Crystal & System & Functional & Remark & Average phonon-defect scattering rate at 2 THz [ns⁻¹] & Average phonon-defect scattering rate at 3 THz [ns⁻¹] & Average phonon-defect scattering rate at 4 THz [ns⁻¹] & Average phonon-defect scattering rate at 6 THz [ns⁻¹] & Average phonon-defect scattering rate at 8 THz [ns⁻¹] & Average phonon-defect scattering rate at 12 THz [ns⁻¹] \\
\hline
zincblende SiC & Mg in an interstitial position (Mg_{i}), q = +2, n_def = 1 × 10²⁰ cm⁻³, no scattering by free carriers & PBEsol (partly with r2SCAN force constants) + T-matrix and Boltzmann transport & the same calculation in r2SCAN missed its lab check on dopants that give free carriers; the defect's scattering is probably a little low & 0.17 & 1.0 & 4.0 & 34 & 140 & 230 \\
α-Al2O3 & Al-site Ru (Ru_{Al}), q = -1, n_def = 1 × 10²⁰ cm⁻³, no scattering by free carriers & r2SCAN + T-matrix and Boltzmann transport & this method missed its lab check on dopants that give free carriers; the defect's scattering is probably a little low & 1.1 & 6.8 & 30 & 210 & 150 & 130 \\